[DFT-PBE] SrPtSb in P-6m2, on the lattice of BaPtSb (remark: without LO-TO splitting): ω_max(Γ) = 164 cm⁻¹
[SevenNet-l3i5 (machine-learned potential)] TiIrO₃ in R3c (remark: without LO-TO splitting): ω_max(Γ) = 607 cm⁻¹